Simulation summary

When an O atom (bonded to 1 In, 1 Ga and 1 Zn; 2.93 Å from the defect) at an O vacancy holding one H (charge -1; as H on metal; the missing O was bonded to 2 In, 1 Ga and 1 Zn; nearest metals Zn at 2.1 Å, Ga at 2.2 Å, In at 2.6 Å, Ga at 3.2 Å and In at 3.2 Å) in InGaZnO4 (amorphous, low density, 4.75 g/cm³) is calculated with LAK on r2SCAN geometries (remark: such values missed their lab check; a learned potential made the glass; it may ionize in a larger cell; metals trap two of the electrons, and in HSE06 such forms are almost never as stable as charge +1; includes a lasting rearrangement of the glass), the quadrupole coupling C_Q of ¹⁷O is 3.98 MHz.